1. reaction of adsorbed Al(CH$_{3}$)$_{3}$Cl with adsorbed Rh(CO)$_{2}$ to form adsorbed Al(CH$_{3}$)$_{2}$Cl and Rh(CH$_{3}$)(CO)$_{2}$ on Rh(111): RPBE//rev-vdW-DF2 (remark: a pose with a barely broken bond is lower; the barrier may be too low, as DFT didn't follow the whole path; only an estimate, as no saddle converged) activation barrier from the separately adsorbed reactants 0.32 eV
2. CoAl in Pm-3m, free-standing 0.8 nm thick (110) film, 4 atomic layers, with 8.9 H atoms/nm² adsorbed in an ordered layer on the top face: r²SCAN on rescaled PBEsol geometries (remark: not checked against measurements) adsorption energy per H atom (against ½ H2, negative if bound, without zero-point energy) -0.77 eV
3. gas-phase dissociative ionization e⁻ + CoMe(CO) → Co(CO) + CH3⁺ + 2 e⁻: r²SCAN-D4//ωB97X-D3(BJ) (remark: not checked against measurements) thermochemical threshold energy at 0 K 12.77 eV
4. tetragonal PbTiO3 in P4mm, As on O's site, on the 1b site with 1 Ti neighbours at a mean 1.76 Å: HSE06 (remark: an unsure finite-size correction; the host's gap is unsure; not checked against measurements) transition level above valence band (+5/+3) 1.21 eV, transition level below conduction band (+5/+3) 1.94 eV
5. complex of AlH(CH$_{3}$)$_{2}$ with SiH$_{3}$SiH$_{2}$Cl formed when Al(CH$_{3}$)$_{2}$Cl and Si$_{2}$H$_{6}$ exchange ligands in the gas phase, singlet state: ωB97X-D3(BJ) Si-Cl distance (bond that the reaction forms) 2.12 Å, Si-Cl Mayer bond order (bond that the reaction forms) 0.93
6. amorphous InGaZnO_x (In/Ga/Zn molar ratio 10/1/1), In atom (bonded to 5 O and 1 H; to 6 O without the defect; 2.31 Å from the defect) at an O vacancy holding one H (charge +1; as H on metal; the missing O was bonded to 4 In; nearest metals In at 2.2 Å, In at 2.2 Å, In at 2.3 Å, In at 2.3 Å and In at 3.4 Å): HSE06 on r²SCAN geometries (remark: such values missed their lab check, which had only other elements; a learned potential made the glass) quadrupole coupling C_Q of ¹¹⁵In 157 MHz
7. gas-phase reaction SiCpF3 → SiCpF2 + F: PBE0-D3(BJ) bond dissociation enthalpy at 298 K 648.7 kJ/mol, reaction entropy at 298 K and 1 bar 149 J/(mol K)
8. OH-terminated amorphous TiO$_{2}$ (4.1 OH nm⁻²), reaction Ru(tmm)(CO)3 → Ru(tmm)(CO)2* + CO (Ru(tmm)(CO)3 = tricarbonyl(trimethylenemethane)ruthenium) at a full inhibitor layer of trimethoxy(propyl)silane (bound by Si(nPr)(OMe)3 + H* → SiC5H13O2* + CH4O; 2.0 per nm²), slab cell with a surface area of 1.46 nm²: r²SCAN+rVV10 (remark: one patch of a glass that a learned potential made) reacting Ru-O distance at the transition state 2.86 Å, reacting Ru-C distance at the transition state 3.08 Å
9. amorphous Ga-Zn oxide (Ga:Zn = 2:1), O atom (bonded to 1 Ga and 2 Zn; 3.89 Å from the defect) at interstitial H (charge +1; as a hydroxyl; nearest metals Ga at 2.4 Å, Zn at 2.5 Å, Ga at 2.7 Å, Ga at 2.8 Å and Zn at 2.8 Å): HSE06 on r²SCAN geometries (remark: such values missed their lab check; a learned potential made the glass; the sign means little, as η is near 1) quadrupole coupling C_Q of ¹⁷O -4.56 MHz
10. amorphous Al$_{2}$O$_{3}$/amorphous SiO$_{2}$ heterostructure, O atom (bonded to 3 Al at 1.76 to 1.92 Å; 2.5 Å from the defect's centre; 3.7 Å into the amorphous Al2O3 from the interface) at interstitial H (charge -1; 5.4 Å into the amorphous Al2O3 from the interface) in a stack: HSE06 (remark: one small model of the interface; includes a wider rearrangement of the stack; atoms move off their sites) intrinsic-atomic-orbital (IAO) charge of O (ground state) -0.89 e
11. gas-phase reaction MoCl5 + Si(NH2)4 → Mo(NHSi(NH2)3)Cl4 + HCl, second reactant: a molecular model of an amino group; surface modeled: silicon nitride: transition-state theory with Eckart tunneling on PBE0-D3(BJ)//ωB97X-D3(BJ) (ωB97X-V for some structures) (remark: not checked against measurements; another of the model's groups binds in the highest saddle, which may lie too low; overstated, as the saddle lies below the reactants) log10 of the rate constant in cm³ molecule⁻¹ s⁻¹ (100 °C, high-pressure limit) -13.2, log10 of the rate constant in cm³ molecule⁻¹ s⁻¹ (200 °C, high-pressure limit) -13.8, log10 of the rate constant in cm³ molecule⁻¹ s⁻¹ (300 °C, high-pressure limit) -14.2, log10 of the rate constant in cm³ molecule⁻¹ s⁻¹ (400 °C, high-pressure limit) -14.5
12. reaction ReO$_{2}$Cl$_{2}$(g) → ReO$_{2}$Cl(g) + Cl(g): r²SCAN-D4//ωB97X-D3(BJ) (remark: not checked against measurements) bond dissociation energy at 0 K 3.48 eV
13. gaseous In(OMe)3⁺, doublet, cation of: trimethoxoindium: ωB97X-D3(BJ) zero-point energy 3.319 eV
14. bare RuAl(110), surface Ru atom (bonded to H, 6 Al and 4 Ru, and to Cl of the adsorbate; 0.1 Å above the adsorbate-free surface's top heavy atom) beside reacted HCl (split into Cl (on Al and Ru) and H (on Ru)), coverage 1.00 per nm²: PBEsol ΔSCF on r²SCAN+rVV10 geometries (remark: its lab check passed, but had no case like this; other products may be lower) core-level Ru 3d5/2 binding-energy shift (relative to the substrate's own line) 0.12 eV
15. HfZrO$_{4}$ in Pc, missing zirconium atom, polar orthorhombic phase, Hf and Zr in alternate (001) planes, charge -3, spin 1/2, about C1 symmetry, nucleus: Hf with 7 O at 2.01 to 2.28 Å, 2.12 Å from the atom with the most spin: PBEsol on HSE06 geometries (remark: this charge is never the stable one) net spin on the atom (in its Voronoi cell) -0.007 electrons
16. gas-phase DEA reaction WCl$_{2}$Br$_{3}$ + e⁻ → WClBr$_{3}$⁻ + Cl: PBE0-D3(BJ)//ωB97X-D3(BJ) (remark: not checked against measurements) thermochemical threshold energy at 0 K 0.49 eV